HSE06 run on wurtzite GaN (P63mc), Mn on Ga's site next to Zn on Ga's site, charge 0, spin 3/2, about Cs symmetry, nucleus: Mn with 4 N at 1.81 to 1.94 Å, part of the defect and with the most spin (remark: not checked against measurements) finished: ⁵⁵Mn quadrupole coupling constant C_Q = 73.6 MHz, electric field gradient asymmetry parameter = 0.78
r2SCAN run on alpha-Ga2O3 (R-3c), S-on-O substitution, electrically neutral finished: on-site force constant of S along the softest direction = 11.1 eV/Å², intermediate principal value of the onsite force-constant tensor Φ_ii of the sulfur atom = 22.6 eV/Å², S self-force constant along the stiffest principal axis = 30.0 eV/Å²
r2SCAN run on TaSi2 (P6222), Cr diffusion by exchange with a vacancy, substituting for Ta, as a complex with a vacant Ta site finished: q_Bader(Cr) at the transition state = 0.60 e, Cr magnetic moment at the saddle point = 1.62 Bohr magnetons, relaxation volume ΔV_rel at the transition state = -1.8 Å^3, minimum Cr-Si distance at the transition state = 2.43 angstrom
LC-ωPBE-D3(BJ)/SMD//B3LYP-D4 run on SiH(OSiH3)2-SiH3 as a cluster model of native oxide on Si, Si-Si bond oxidized by H2O2(aq) with NH3(aq), 3 extra waters included explicitly, relative to the preassociated etchant at 1 M, multistep oxidation path (remark: this method missed its lab check; no saddle was found, so a constrained structure stands in for it) finished: relative Gibbs energy of TS1 (Si-O formation, 25 °C, separated reactants taken as zero) = 58.1 kJ/mol
r²SCAN ΔSCF on r²SCAN+rVV10 geometries run on Si0.5Ge0.5(100)-p(2×2) (clean, asymmetric-dimer model), F atom (bonded to Si of the surface) of reacted BF3 (split into BF2 (on Ge) and F (on Si)), adsorbed at an areal density of 0.82/nm² (remark: its lab check passed, but had no case like this; one random arrangement of the alloy; other products may be lower) finished: E_B(F 1s) (adsorbate-free surface E_vac = 0, calibrated to one experimental line) = 690.36 eV
r2SCAN run on amorphous In-Ga-Zn oxide (In:Ga:Zn = 3:2:1), In atom (neighbours O at 2.11, 2.20, 2.21, 2.25 and 2.40 Å; H at 1.85 Å; nearest metal Ga at 3.16 Å; 1.85 Å from the defect) at interstitial H (charge -1; as H on metal; nearest metals In at 1.8 Å, In at 1.9 Å, In at 2.7 Å, In at 3.0 Å and Zn at 3.2 Å) (remark: not checked against measurements; a learned potential made the glass; usually not the lowest form at this charge; without the cell's charged background, about 0.2 eV higher per unit of positive charge; with the core hole its sign may differ) finished: In 1s XPS binding energy shift (initial-state approximation) referenced to the mean of all In sites in the defect-free film = 0.01 eV, initial-state In 1s core-level binding energy shift relative to the same atom in the defect-free structure = 0.00 eV
RPBE ΔSCF on r²SCAN+rVV10 geometries run on clean (111) surface of gold, surface Au atom (bonded to 9 Au, and to Mo of the adsorbate; level with the adsorbate-free surface's top heavy atom; Au-Au 2.78 to 2.98 Å, Au-adsorbate Mo 2.64 Å) beside the adsorbed product of the step MoCl5 → MoCl4* + Cl*, adsorbed at an areal density of 0.86/nm² (remark: its lab check passed, but had no case like this; the real surface's full reconstruction is left out; the product may have lower forms) finished: Au 4f7/2 core-level binding energy relative to E_F (calibrated against one experimental peak) = 84.01 eV, Au 4f7/2 chemical shift referenced to the substrate's own Au 4f7/2 line = 0.07 eV
RPBE on r²SCAN geometries run on Ti3SiC2 (P63/mmc), Hf-on-Si substitution (remark: not checked against measurements) finished: dissolution energy of Hf with elemental bulk Hf and Si as reference states = 1.65 eV
r²SCAN+rVV10 run on antipolar o-Hf0.5Zr0.5O2 (100) film (Pbca, freestanding, 6 cation layers thick), Miller indices referred to a 10.0 × 5.2 × 5.1 Å cell, alternating Hf and Zr planes, 2 HCl adsorbed per 27 Å² cell on each surface (remark: not checked against measurements) finished: average cation Bader charge in cation layer 1 from the surface (averaged over both surfaces) = 2.62 e, average cation Bader charge in cation layer 2 from the surface (averaged over both surfaces) = 2.67 e, average cation Bader charge in cation layer 3 from the surface (averaged over both surfaces) = 2.67 e
r2SCAN run on Si, complex of As at a substitutional site and a native Si interstitial, net spin moment: 1 μB for charge +2, 0 μB for charge +1, metastable defect configuration for charge +1 (remark: one charge is never the lowest (negative U); it has rearranged away from the named sites; the pair isn't bound at some charges; such values missed their lab check) finished: photoluminescence linewidth at 0 K for recombination of a conduction-band electron with the defect in charge state +2 = 0.11 eV
optB88-vdW on rev-vdW-DF2 geometries run on bare rutile SnO2(110), ordered monolayer of the phosphonic acid C12H27O3P (R-PO(OH)2 → RPO3H* + H*, R = dodecyl, H* on a surface anion), 3.11 molecules per nm², 2 per cell (remark: not checked against measurements; sensitive to the slab's thickness; a proton has passed between the heads, so the equation gives their average form) finished: grafting energy per molecule from the vapour onto the ungrafted surface (favourable when negative) = -4.70 eV
rev-vdW-DF2 run on inward diffusion of Cl at the Si-terminated NbSi2(10-12) surface, 1.0 Cl atoms/nm², from its most stable site on the surface to that up to 2.15 Å deep (remark: not checked against measurements; a host atom moved far off its site; a lower route may have been missed) finished: overall classical barrier height (ZPE excluded) = 6.69 eV